When the reaction N(g) → N(surface) on initially clean W(110) after adsorption of 1.2 N atoms per nm² (A = 0.85 nm² per surface cell) is calculated with rev-vdW-DF2//r²SCAN+rVV10 (remark: r2SCAN+rVV10 missed its lab check), the avg. reaction energy, zero to current coverage is -7.10 eV.
When the surface reaction CH3NC(CH2)NCH2* → CH3NC(CH2)N* + CH2* on θ-phase CuAl2(101) (Al/Cu termination) is calculated with harmonic transition-state theory on RPBE//rev-vdW-DF2 (remark: a lower minimum than the products' lies just after the saddle), the log10(k_rev/s⁻¹) at 300 °C, per site at unit coverages is 0.4.
We ran r²SCAN+rVV10 on a single In adatom on Mo(100) (remark: this method missed its lab check on metal adatoms; the slab's magnetism may be an artefact) and found that its energy change on adsorbing an isolated atom on the surface (negative if bound) is -3.940 eV.
We ran DFT-HSE06 on the Ti_{Hf}–Lu_{Hf} center in monoclinic HfO2 (charge +1, spin 1, about C1 symmetry, nucleus: Ti with 7 O at 1.82 to 2.22 Å, part of the defect, 2.08 Å from the atom with the most spin) (remark: transition-metal guests' couplings missed their lab check; much of the isotropic part may be the PAW potential's error; the orbital term is left out, and may be large) and found that its ⁴⁷Ti isotropic hyperfine coupling constant is 1.71 MHz.
We ran DFT (LDA) on Lu-doped, O-deficient tetragonal Hf0.5Zr0.5O2 (P42/nmc) with Lu on 6.25% of cation sites and compensating vacancies on 1.56% of O sites (film constrained in plane to the (111) net of the polar phase, biaxially strained by 0%, own lowest-energy orientation, alloy modeled by one Hf15Zr15Lu2O63 SQS) (remark: the same calculation in r2SCAN+rVV10 missed its lab check) and found that its energy above the polar Pca2_1 film is 11.1 meV per formula unit.
When the reaction Mg* + 2 HCl(g) + DME(g) → Mg vacancy holding 2 H + MgCl2(DME)(g) (DME = 1,2-dimethoxyethane) at a top Mg atom (originally bonded to 5 O) on bare MgO(100) surface (A = 1.41 nm² per surface cell) is calculated with HSE06-D3(BJ)//r²SCAN+rVV10 (remark: not checked against measurements), the net reaction energy per atom removed is -0.52 eV.
When the reaction Ni(NMe2)* + F* → Ni vacancy + NiF(NMe2)(g) at a top Ni atom (originally bonded to 5 F) on NiF2(110) facet (A = 1.20 nm² per surface cell) is calculated with r²SCAN+rVV10 (remark: not checked against measurements), the desorption energy (E_des) of the etch product is 4.47 eV.
When an ordered monolayer of the carboxylic acid C9H18O2 (R-COOH → RCOO* + ½ H2, R = octyl) on bare Pt(111) (4.28 molecules per nm², 2 per cell) is calculated with rev-vdW-DF2 (remark: not checked against measurements), the monolayer formation energy per molecule from the uncoated substrate and the vapor (negative values favorable) is -0.84 eV, the SAM formation energy per area vs the unfunctionalized surface and gas-phase precursor (favorable when negative) is -3.6 eV/nm² and the work function Φ of the uncoated substrate is 5.99 eV.
When a freestanding (011)-oriented ZrO2 thin film 8 cation layers thick, cut from the ferroelectric orthorhombic Pca2_1 phase (P ∥ c, 3 H2O(ads) per face and 1 H⁺ transferred (+ face → − face) per 38 Å² cell) is calculated with r²SCAN+rVV10 (remark: not checked against measurements; the bare film is only metastable), the E_ads(H2O) per cell vs. the bare slab (negative = favourable) is -9.701 eV.
We ran DFT-r2SCAN on Be diffusion via vacancies in V2AlC (space group P63/mmc, hexagonal) (on the Al sublattice, in a pair with one Al vacancy) (remark: this method missed its lab check; diffusion in real samples may be far faster) and found that its E_a for diffusion, equilibrium c_v, vs. bulk Al is 3.93 eV.
We ran PBEsol ΔSCF on r²SCAN+rVV10 geometries on a Si atom (bonded to 3 H and N; one of 3 alike) of intact adsorbed trisilylamine on clean, dimerized Si0.5Ge0.5(100) with p(2x2) dimer buckling (θ = 0.82 nm⁻²) (remark: not checked against measurements; one random arrangement of the alloy; at best metastable, as a reacted form is lower) and found that its Si 2p3/2 XPS chemical shift vs. the Si atom bonded to 3 H and N in the free SiH3(NSi2H6) molecule is -0.67 eV.
When the band of the rock of CH3 bonded to Si (the highest in wavenumber of 3 such; 3 modes per cell) at the reacting site before the step O-SiMe3* + Si2Cl6 → O-Si(SiCl3)Cl2* + SiMe3Cl (earlier: SiMe3(NMe2) binds at O-H and loses NMe2 as HNMe2; SiCl3 = trichlorosilyl) on (101) surface of α-cristobalite SiO2 with 4.9 Q³ silanols/nm² (A_cell = 1.6 nm²) is calculated with r²SCAN+rVV10 (remark: not checked against measurements), the IR intensity per cell with the field normal to the surface is 23 km/mol.
We ran RPBE//r²SCAN+rVV10 on the reaction F(g) → F(surface) on initially bare Si(111), with adatoms and rest atoms (2×2), after adsorbing 7.8 F per nm² (1.53 nm² cell) (remark: r2SCAN+rVV10 missed its lab check on metals; a rebuilt layer, which a real surface needn't reach) and found that its avg. reaction energy, zero to current coverage is -5.23 eV.
When the SiHI2–H bond-breaking step SiH2I2* → SiHI2* + H* on Si-terminated NiSi2(111) with 7.8 CO nm⁻² preadsorbed (lateral cell area: 1.15 nm²) is calculated with harmonic transition-state theory on r²SCAN+rVV10//rev-vdW-DF2 (remark: the same calculation in rev-vdW-DF2 missed its lab check on clean surfaces' barriers; the surface itself rearranges; the layer rearranges into a lower form than its reference; the layer has a lower arrangement that the search missed; counts from the reactant's rearranged layer; the top may be too high, as its layer is in a higher form than the reactant's; the layer is metastable), the base-10 logarithm of the forward reaction rate constant in s⁻¹ at 200 °C is 1.9, the base-10 logarithm of the forward reaction rate constant in s⁻¹ at 300 °C is 3.7 and the base-10 logarithm of the forward reaction rate constant in s⁻¹ at 400 °C is 5.0.
We ran r²SCAN+rVV10 on Sr-doped polar orthorhombic (Pca2_1) Hf0.5Zr0.5O2 with Sr on 3.12% of cation sites, compensating vacancies on 1.56% and uncompensated vacancies on 3.12% of the O sites (zero stress, single Zr16Hf15SrO61 SQS, single domain, axis 1 ∥ long axis, axis 3 ∥ P (fluorite reference)) (remark: not checked against measurements) and found that its piezoelectric coefficient e33 is -1.32 C m⁻², its piezoelectric coefficient e31 is -1.02 C m⁻², its piezoelectric coefficient e32 is -1.36 C m⁻², its piezoelectric coefficient e15 is 0.00 C m⁻² and its piezoelectric coefficient e24 is 0.73 C m⁻².
When diffusion of the F interstitial or interstitialcy along the (10-12) twin boundary in WC-type TaN is calculated with DFT-r2SCAN (remark: not checked against measurements; may depend on the cell's width), the E_m along [10-1-1] is 4.02 eV, the lowest-direction migration energy relative to bulk is -2.05 eV and the migration barrier in the easiest direction minus the bulk's, plus the segregation energy is -5.44 eV.